Relaxed structures from a DFT study of W on Al's site at the 1/2⟨110⟩ 60° dislocation in Al (Fm-3m)

They can include metastable forms and reference structures, such as a clean host or a free molecule. Learned potentials proposed many of the starting structures, and made any amorphous part.

The defect in the dipole's cell (Al629W), relaxed in PBEsol with the first 426 atoms held:
630
Lattice="43.3893 0 -0.7098 1.2841 27.7781 0.7352 0 0 8.5178" pbc="T T T"
Al 20.826 1.059 -0.305
Al 42.283 10.453 -0.291
Al 27.617 3.15 -0.191
Al 22.583 3.271 -0.233
Al 24.313 5.518 -0.17
Al 40.767 8.048 -0.192
Al 32.639 3.179 -0.118
Al 37.671 3.33 -0.068
Al 29.294 5.449 -0.14
Al 34.268 5.519 -0.109
Al 39.254 5.678 -0.104
Al 26.018 7.792 -0.125
Al 30.944 7.769 -0.119
Al 21.109 7.94 -0.125
Al 35.867 7.873 -0.133
Al 22.811 10.21 -0.08
Al 41.154 1.187 -0.003
Al 42.734 3.523 -0.03
Al 2.209 8.272 0.344
Al 3.698 10.674 0.251
Al 0.896 5.864 0.652
Al 2.873 1.386 0.794
Al 4.491 3.717 0.83
Al 44.328 24.488 0.819
Al 40.845 26.63 0.753
Al 42.745 22.14 0.854
Al 8.019 1.49 0.991
Al 42.991 15.171 1.014
Al 23.372 0.953 1.127
Al 18.273 1.177 1.109
Al 13.153 1.408 1.09
Al 9.747 3.768 1.118
Al 6.125 5.994 1.135
Al 41.42 12.756 1.096
Al 25.104 3.194 1.203
Al 20.053 3.373 1.179
Al 14.944 3.61 1.175
Al 21.814 5.596 1.242
Al 43.195 8.152 1.166
Al 39.868 10.345 1.187
Al 30.129 3.143 1.265
Al 35.153 3.246 1.332
Al 26.805 5.466 1.262
Al 31.78 5.468 1.298
Al 36.758 5.592 1.316
Al 16.768 5.804 1.251
Al 41.759 5.77 1.322
Al 11.492 6.012 1.274
Al 28.48 7.762 1.299
Al 33.406 7.808 1.298
Al 23.559 7.853 1.292
Al 18.676 8.045 1.302
Al 38.322 7.954 1.264
Al 13.914 8.303 1.338
Al 25.244 10.131 1.331
Al 38.609 1.086 1.392
Al 40.196 3.424 1.367
Al 9.278 8.399 1.398
Al 20.391 10.314 1.353
Al 15.6 10.571 1.396
Al 22.07 12.585 1.393
Al 17.28 12.84 1.433
Al 10.841 10.766 1.463
Al 12.485 13.056 1.479
Al 18.94 15.113 1.468
Al 14.131 15.335 1.505
Al 9.285 15.421 1.545
Al 15.8 17.611 1.541
Al 2.543 26.828 1.519
Al 4.59 8.361 1.597
Al 6.091 10.733 1.584
Al 7.673 13.087 1.55
Al 4.438 15.35 1.617
Al 1.169 17.57 1.647
Al 6.042 17.709 1.586
Al 10.927 17.733 1.557
Al 2.744 19.945 1.594
Al 17.502 19.881 1.586
Al 12.593 20.028 1.586
Al 7.667 20.05 1.58
Al 19.306 22.127 1.638
Al 4.342 22.299 1.57
Al 14.298 22.302 1.631
Al 9.317 22.37 1.6
Al 5.97 24.639 1.578
Al 7.621 26.969 1.622
Al 2.851 12.971 1.67
Al 21.102 24.333 1.704
Al 16.026 24.549 1.694
Al 10.992 24.67 1.651
Al 12.698 26.944 1.728
Al 1.298 10.569 1.763
Al 17.784 26.762 1.766
Al 1.9 3.621 2.147
Al 0.314 1.288 2.159
Al 3.465 5.945 2.217
Al 43.389 26.731 2.198
Al 5.437 1.463 2.298
Al 43.678 19.864 2.326
Al 7.12 3.751 2.441
Al 43.83 12.869 2.449
Al 20.826 1.059 2.534
Al 15.714 1.298 2.523
Al 10.59 1.477 2.476
Al 42.283 10.453 2.548
Al 27.617 3.15 2.649
Al 22.583 3.271 2.606
Al 17.508 3.488 2.596
Al 12.357 3.721 2.583
Al 40.767 8.048 2.648
Al 32.639 3.179 2.722
Al 29.294 5.449 2.7
Al 24.312 5.518 2.669
Al 34.268 5.519 2.73
Al 19.304 5.694 2.663
Al 39.254 5.678 2.736
Al 14.176 5.92 2.684
Al 8.78 6.023 2.666
Al 26.018 7.792 2.714
Al 30.943 7.769 2.72
Al 21.109 7.94 2.714
Al 35.867 7.873 2.706
Al 16.274 8.166 2.736
Al 41.154 1.187 2.837
Al 37.671 3.33 2.771
Al 42.734 3.523 2.809
Al 11.592 8.408 2.785
Al 22.811 10.21 2.76
Al 17.988 10.436 2.791
Al 13.221 10.698 2.846
Al 19.672 12.708 2.832
Al 6.946 8.365 2.88
Al 8.466 10.761 2.934
Al 14.886 12.964 2.875
Al 10.078 13.096 2.929
Al 16.541 15.235 2.907
Al 11.711 15.399 2.942
Al 18.22 17.507 2.947
Al 5.264 13.044 3.023
Al 6.861 15.402 2.995
Al 3.602 17.651 3.031
Al 8.484 17.739 2.988
Al 13.367 17.689 2.969
Al 19.935 19.776 2.998
Al 5.204 20.01 3.003
Al 15.051 19.967 3.008
Al 10.131 20.057 3.002
Al 1.852 22.226 2.984
Al 6.83 22.35 3.002
Al 11.806 22.353 3.037
Al 3.457 24.572 2.968
Al 8.481 24.676 3.034
Al 5.082 26.911 2.983
Al 3.698 10.674 3.091
Al 2.017 15.271 3.087
Al 16.796 22.224 3.058
Al 18.557 24.448 3.121
Al 13.506 24.626 3.097
Al 10.161 26.978 3.105
Al 2.209 8.272 3.184
Al 20.337 26.644 3.191
Al 15.237 26.868 3.173
Al 0.896 5.864 3.491
Al 2.873 1.386 3.633
Al 40.845 26.63 3.592
Al 4.491 3.717 3.669
Al 42.745 22.14 3.694
Al 44.328 24.488 3.658
Al 8.019 1.49 3.83
Al 18.273 1.177 3.948
Al 13.153 1.408 3.929
Al 41.42 12.756 3.935
Al 42.991 15.171 3.853
Al 23.372 0.953 3.966
Al 25.104 3.194 4.042
Al 20.053 3.373 4.018
Al 14.944 3.61 4.014
Al 9.747 3.768 3.958
Al 6.125 5.994 3.974
Al 43.195 8.152 4.005
Al 39.868 10.345 4.027
Al 30.129 3.143 4.105
Al 26.805 5.466 4.102
Al 31.78 5.468 4.137
Al 21.814 5.596 4.082
Al 16.768 5.804 4.09
Al 11.492 6.012 4.114
Al 28.48 7.762 4.138
Al 33.406 7.808 4.137
Al 23.559 7.853 4.131
Al 18.676 8.045 4.142
Al 38.322 7.954 4.104
Al 38.609 1.086 4.231
Al 35.153 3.246 4.171
Al 40.196 3.424 4.206
Al 36.758 5.592 4.155
Al 41.759 5.77 4.161
Al 13.914 8.303 4.177
Al 9.278 8.399 4.238
Al 25.244 10.131 4.17
Al 20.391 10.314 4.192
Al 15.6 10.571 4.235
Al 22.07 12.585 4.233
Al 10.841 10.766 4.302
Al 17.28 12.84 4.272
Al 12.485 13.056 4.318
Al 18.94 15.113 4.308
Al 14.131 15.335 4.344
Al 4.59 8.361 4.436
Al 6.091 10.733 4.423
Al 7.673 13.087 4.389
Al 9.285 15.421 4.384
Al 15.8 17.611 4.38
Al 6.042 17.709 4.425
Al 10.927 17.733 4.397
Al 2.744 19.945 4.433
Al 17.502 19.881 4.426
Al 12.593 20.028 4.425
Al 7.667 20.05 4.419
Al 4.342 22.299 4.409
Al 9.317 22.37 4.44
Al 5.97 24.639 4.417
Al 2.543 26.828 4.358
Al 2.851 12.971 4.509
Al 4.438 15.35 4.456
Al 1.169 17.57 4.487
Al 19.306 22.127 4.477
Al 14.298 22.302 4.47
Al 21.102 24.333 4.543
Al 16.026 24.549 4.533
Al 10.992 24.67 4.49
Al 7.621 26.969 4.461
Al 1.298 10.569 4.602
Al 17.784 26.762 4.605
Al 12.698 26.944 4.567
Al 0.314 1.288 4.998
Al 1.9 3.621 4.986
Al 43.389 26.731 5.037
Al 5.437 1.463 5.137
Al 3.465 5.945 5.056
Al 43.678 19.864 5.165
Al 10.59 1.477 5.316
Al 7.12 3.751 5.281
Al 43.83 12.869 5.289
Al 20.826 1.059 5.374
Al 15.714 1.298 5.362
Al 22.583 3.271 5.445
Al 17.508 3.488 5.436
Al 12.357 3.721 5.422
Al 42.283 10.453 5.387
Al 27.617 3.15 5.488
Al 29.294 5.449 5.539
Al 24.312 5.518 5.508
Al 19.304 5.694 5.502
Al 14.176 5.92 5.523
Al 8.78 6.023 5.506
Al 35.867 7.873 5.545
Al 40.767 8.048 5.487
Al 32.639 3.179 5.561
Al 37.671 3.33 5.61
Al 42.734 3.523 5.648
Al 34.268 5.519 5.57
Al 39.254 5.678 5.575
Al 26.018 7.792 5.553
Al 30.944 7.769 5.56
Al 21.109 7.94 5.553
Al 16.274 8.166 5.576
Al 11.592 8.408 5.624
Al 22.811 10.21 5.599
Al 17.988 10.436 5.63
Al 41.154 1.187 5.676
Al 6.946 8.365 5.72
Al 13.221 10.698 5.685
Al 19.672 12.708 5.671
Al 14.886 12.964 5.714
Al 16.541 15.235 5.746
Al 8.466 10.761 5.773
Al 10.078 13.096 5.768
Al 6.861 15.402 5.835
Al 11.711 15.399 5.781
Al 18.22 17.507 5.787
Al 8.484 17.739 5.827
Al 13.367 17.689 5.809
Al 19.935 19.776 5.837
Al 5.204 20.01 5.842
Al 15.051 19.967 5.847
Al 10.131 20.057 5.841
Al 1.852 22.226 5.823
Al 6.83 22.35 5.841
Al 3.457 24.572 5.807
Al 5.082 26.911 5.823
Al 3.698 10.674 5.93
Al 5.264 13.044 5.863
Al 2.017 15.271 5.926
Al 3.602 17.651 5.871
Al 16.796 22.224 5.897
Al 11.806 22.353 5.877
Al 13.506 24.626 5.936
Al 8.481 24.676 5.873
Al 10.161 26.978 5.945
Al 2.209 8.272 6.023
Al 18.557 24.448 5.96
Al 20.337 26.644 6.031
Al 15.237 26.868 6.012
Al 0.896 5.864 6.33
Al 40.845 26.63 6.432
Al 2.873 1.386 6.472
Al 4.491 3.717 6.508
Al 42.745 22.14 6.533
Al 44.328 24.488 6.497
Al 8.019 1.49 6.669
Al 42.991 15.171 6.692
Al 23.372 0.953 6.806
Al 18.273 1.177 6.787
Al 13.153 1.408 6.769
Al 9.747 3.768 6.797
Al 6.125 5.994 6.814
Al 43.195 8.152 6.845
Al 41.42 12.756 6.775
Al 30.129 3.143 6.944
Al 25.104 3.194 6.882
Al 20.053 3.373 6.858
Al 14.944 3.61 6.853
Al 26.805 5.466 6.941
Al 21.814 5.596 6.921
Al 16.768 5.804 6.929
Al 38.322 7.954 6.943
Al 39.868 10.345 6.866
Al 35.153 3.246 7.01
Al 40.196 3.424 7.046
Al 31.78 5.468 6.976
Al 36.758 5.592 6.995
Al 41.759 5.77 7
Al 11.493 6.012 6.953
Al 28.48 7.762 6.977
Al 33.406 7.808 6.976
Al 23.559 7.853 6.971
Al 18.676 8.045 6.981
Al 13.914 8.303 7.016
Al 25.244 10.131 7.01
Al 20.391 10.314 7.032
Al 38.609 1.086 7.071
Al 9.278 8.399 7.077
Al 15.6 10.571 7.074
Al 10.841 10.766 7.142
Al 22.07 12.585 7.072
Al 17.28 12.84 7.112
Al 18.94 15.113 7.147
Al 7.673 13.087 7.228
Al 12.485 13.056 7.157
Al 14.131 15.335 7.183
Al 9.285 15.421 7.223
Al 15.8 17.611 7.219
Al 10.927 17.733 7.236
Al 4.342 22.299 7.248
Al 2.543 26.828 7.197
Al 4.59 8.361 7.275
Al 6.091 10.733 7.262
Al 2.851 12.971 7.348
Al 4.438 15.35 7.295
Al 1.169 17.57 7.326
Al 6.042 17.709 7.265
Al 2.744 19.945 7.273
Al 17.502 19.881 7.265
Al 12.593 20.028 7.264
Al 7.667 20.05 7.258
Al 19.306 22.127 7.316
Al 14.298 22.302 7.31
Al 9.317 22.37 7.279
Al 5.97 24.639 7.256
Al 10.992 24.67 7.33
Al 7.621 26.969 7.301
Al 1.298 10.569 7.442
Al 21.102 24.333 7.382
Al 16.026 24.549 7.372
Al 17.784 26.762 7.445
Al 12.698 26.944 7.406
Al 0.314 1.288 7.838
Al 1.9 3.621 7.826
Al 3.465 5.945 7.895
Al 43.389 26.731 7.876
Al 5.437 1.463 7.977
Al 43.678 19.864 8.005
Al 7.12 3.751 8.12
Al 43.83 12.869 8.128
Al 15.714 1.298 8.202
Al 10.59 1.477 8.155
Al 17.508 3.488 8.275
Al 12.357 3.721 8.262
Al 19.304 5.694 8.341
Al 8.78 6.023 8.345
Al 14.176 5.92 8.362
Al 16.274 8.166 8.415
Al 11.592 8.408 8.464
Al 17.988 10.436 8.47
Al 13.221 10.698 8.524
Al 19.672 12.708 8.511
Al 6.946 8.365 8.559
Al 8.466 10.761 8.613
Al 14.886 12.964 8.553
Al 10.078 13.096 8.607
Al 16.541 15.235 8.586
Al 11.711 15.399 8.621
Al 18.22 17.507 8.626
Al 13.367 17.689 8.648
Al 3.457 24.572 8.647
Al 5.264 13.044 8.702
Al 6.861 15.402 8.674
Al 3.602 17.651 8.71
Al 8.484 17.739 8.667
Al 19.935 19.776 8.677
Al 5.204 20.01 8.681
Al 15.051 19.967 8.687
Al 10.131 20.057 8.68
Al 1.852 22.226 8.663
Al 16.796 22.224 8.737
Al 6.83 22.35 8.681
Al 11.806 22.353 8.716
Al 8.481 24.676 8.713
Al 5.082 26.911 8.662
Al 2.017 15.271 8.766
Al 18.557 24.448 8.8
Al 13.506 24.626 8.776
Al 10.161 26.978 8.784
Al 20.337 26.644 8.87
Al 15.237 26.868 8.852
Al 25.913 0.878 -0.274
Al 39.008 12.644 -0.258
Al 30.989 0.844 -0.17
Al 37.442 10.249 -0.183
Al 36.059 0.986 -0.057
Al 27.689 10.092 -0.096
Al 32.569 10.112 -0.124
Al 29.338 12.404 -0.08
Al 34.167 12.479 -0.149
Al 30.947 14.787 -0.083
Al 24.483 12.49 -0.041
Al 26.128 14.77 -0.014
Al 27.792 17.057 0.01
Al 29.373 19.395 0.057
Al 27.151 21.791 0.171
Al 32.433 21.753 0.184
Al 28.862 24.056 0.319
Al 23.663 24.214 0.278
Al 30.586 26.326 0.446
Al 25.455 26.412 0.36
Al 34.078 24.06 0.595
Al 35.717 26.418 0.665
Al 37.704 21.946 0.817
Al 39.255 24.293 0.781
Al 41.236 19.769 0.945
Al 38.176 14.942 1.15
Al 39.719 17.365 1.054
Al 36.394 19.537 1.119
Al 28.45 0.843 1.187
Al 36.587 12.55 1.224
Al 34.893 17.158 1.225
Al 33.521 0.9 1.315
Al 30.129 10.08 1.316
Al 35.006 10.174 1.273
Al 31.753 12.424 1.307
Al 33.347 14.792 1.284
Al 26.903 12.419 1.36
Al 28.531 14.711 1.38
Al 23.726 14.86 1.43
Al 30.133 17.022 1.41
Al 31.676 19.427 1.371
Al 25.398 17.132 1.459
Al 20.628 17.386 1.51
Al 27.052 19.417 1.521
Al 22.344 19.656 1.564
Al 29.729 21.8 1.619
Al 24.414 21.907 1.611
Al 26.242 24.102 1.706
Al 31.452 24.046 1.812
Al 28.013 26.35 1.805
Al 22.894 26.525 1.774
Al 33.16 26.34 1.986
Al 35.113 21.85 2.055
Al 38.285 26.525 2.144
Al 36.691 24.186 2.152
Al 41.798 24.395 2.222
Al 40.24 22.048 2.271
Al 42.136 17.472 2.407
Al 38.803 19.663 2.43
Al 40.581 15.06 2.498
Al 37.302 17.244 2.543
Al 25.915 0.875 2.569
Al 39.008 12.645 2.579
Al 35.756 14.86 2.641
Al 30.99 0.844 2.671
Al 27.686 10.087 2.746
Al 32.569 10.119 2.719
Al 37.442 10.248 2.656
Al 34.169 12.485 2.692
Al 36.059 0.985 2.783
Al 29.332 12.399 2.761
Al 24.481 12.487 2.798
Al 30.946 14.72 2.767
Al 26.126 14.767 2.829
Al 32.496 17.124 2.757
Al 33.984 19.468 2.755
Al 21.335 14.982 2.87
Al 27.764 17.043 2.85
Al 23.018 17.252 2.909
Al 29.399 19.388 2.888
Al 24.714 19.526 2.963
Al 27.052 21.808 3.009
Al 32.397 21.772 3.032
Al 21.839 22.015 3.049
Al 23.66 24.216 3.121
Al 28.833 24.066 3.155
Al 25.455 26.411 3.203
Al 30.586 26.327 3.288
Al 34.073 24.06 3.427
Al 35.714 26.412 3.504
Al 39.258 24.294 3.621
Al 37.705 21.951 3.651
Al 41.234 19.768 3.784
Al 39.717 17.365 3.885
Al 36.399 19.537 3.948
Al 28.45 0.842 4.029
Al 38.17 14.945 3.987
Al 35.005 10.172 4.113
Al 36.59 12.548 4.057
Al 33.35 14.791 4.133
Al 34.878 17.171 4.091
Al 33.52 0.898 4.154
Al 30.129 10.079 4.155
Al 26.903 12.422 4.204
Al 31.753 12.419 4.158
Al 28.533 14.714 4.223
Al 30.139 17.035 4.211
Al 23.726 14.86 4.271
Al 25.4 17.134 4.304
Al 27.057 19.417 4.348
Al 31.651 19.494 4.343
Al 20.627 17.387 4.351
Al 22.345 19.656 4.405
Al 29.724 21.797 4.4
Al 24.414 21.907 4.459
Al 26.249 24.093 4.554
Al 22.895 26.525 4.614
Al 31.453 24.026 4.653
Al 28.015 26.34 4.658
Al 33.156 26.323 4.828
Al 35.126 21.852 4.894
Al 36.686 24.182 4.993
Al 38.288 26.524 4.983
Al 40.24 22.048 5.107
Al 41.802 24.394 5.063
Al 42.132 17.474 5.243
Al 40.582 15.06 5.337
Al 38.806 19.664 5.267
Al 25.912 0.877 5.407
Al 39.008 12.644 5.419
Al 37.321 17.24 5.375
Al 30.988 0.835 5.511
Al 37.442 10.247 5.495
Al 34.169 12.475 5.536
Al 35.768 14.841 5.477
Al 36.059 0.983 5.622
Al 27.69 10.092 5.584
Al 32.569 10.111 5.561
Al 29.338 12.402 5.603
Al 24.484 12.489 5.638
Al 30.948 14.782 5.612
Al 32.499 17.186 5.632
Al 34.001 19.476 5.627
Al 26.129 14.772 5.671
Al 21.332 14.982 5.709
Al 27.797 17.061 5.687
Al 23.021 17.256 5.749
Al 29.367 19.424 5.747
Al 24.724 19.527 5.799
Al 27.147 21.788 5.854
Al 32.447 21.777 5.888
Al 21.84 22.017 5.89
Al 28.879 24.022 6.011
Al 23.666 24.214 5.963
Al 25.458 26.407 6.044
Al 30.585 26.31 6.123
Al 34.086 24.047 6.284
Al 35.721 26.417 6.339
Al 37.716 21.95 6.483
Al 39.255 24.294 6.46
Al 41.234 19.77 6.622
Al 39.719 17.363 6.727
Al 38.183 14.939 6.826
Al 36.409 19.525 6.794
Al 28.451 0.839 6.864
Al 36.591 12.548 6.9
Al 34.954 17.117 6.9
Al 33.523 0.902 6.994
Al 30.132 10.081 6.992
Al 35.008 10.168 6.951
Al 26.907 12.428 7.041
Al 31.753 12.451 6.991
Al 33.347 14.825 6.971
Al 28.542 14.728 7.06
Al 23.726 14.863 7.109
Al 25.41 17.13 7.14
Al 30.165 17.142 7.071
W 31.67 19.497 7.122
Al 20.627 17.386 7.19
Al 27.039 19.407 7.198
Al 22.349 19.656 7.244
Al 29.92 21.739 7.279
Al 24.429 21.904 7.296
Al 26.272 24.081 7.39
Al 31.48 24.063 7.498
Al 28.018 26.344 7.487
Al 22.895 26.525 7.454
Al 33.17 26.331 7.665
Al 35.194 21.875 7.759
Al 36.698 24.199 7.832
Al 38.295 26.53 7.823
Al 40.233 22.048 7.948
Al 41.8 24.393 7.901
Al 42.132 17.473 8.083
Al 38.801 19.666 8.112
Al 40.584 15.06 8.177
Al 37.332 17.232 8.226
Al 35.771 14.842 8.321
Al 32.512 17.167 8.403
Al 34.034 19.451 8.364
Al 21.332 14.983 8.548
Al 23.021 17.254 8.585
Al 24.721 19.527 8.644
Al 21.839 22.017 8.727
